Simulation summary

Formula & Symmetry & Case & Method & Remark & ZPE-uncorrected E$_{bind}$(Ar_i–vacancy) with attraction taken as positive [eV] & E$_{bind}$(Ar_i–vacancy) incl. ZPE (attraction positive) [eV] \\
\hline
CoAl & Pm-3m & Ar trapped at a vacancy of Co, Ar next to 8 Al and 6 Co & DFT (r2SCAN) & not checked against measurements; run without spin, though r2SCAN would give the crystal moments; the small cell strains the interstitial, raising its energy & 5.29 & 5.32 \\